Task: estimate the finite-field PBEsol result for those unreacted Si-H bonds that were held in place (6 per cell) around the step GaCl3(g) → GaCl2* + Cl* (at two bonded surface atoms (bare Si and bare Si)) on otherwise H-passivated (110) surface of Si (1.3 nm² per periodic cell) (remark: not checked against measurements; each bond is taken as a local mode).
Answer: combined infrared band strength of their stretches prior to the step, for polarisation normal to the surface 43 km/mol

Q: What does finite-field PBEsol give for those unreacted O-H bonds that were held in place (4 per cell) around the step Ge-O-H* + Hf(NMe2)4 → Ge-O-Hf(NMe2)3* + HNMe2 (earlier: GeCl4 binds at O-H and loses Cl as HCl, then H2O replaces the grafted group's Cl with OH, releasing HCl (three times)) on OH-terminated α-cristobalite SiO$_{2}$(101) with 4.9 single Si-OH groups per nm² (1.6 nm² per periodic cell) (remark: not checked against measurements; each bond is taken as a local mode)?
A: The combined infrared band strength of their stretches prior to the step, for polarisation normal to the surface is 33 km/mol.